{"compound": "lead scandium osmium oxide (Pb2ScOsO6)", "space_group": "R3, No. 146", "method": "HSE06 hybrid DFT", "ΔH_f [eV/atom]": -1.7}
{"compound": "Li3Mg2Hf2O6N", "space_group": "C2/m, No. 12", "method": "HSE06 hybrid DFT", "computed bandgap [eV]": 3.8}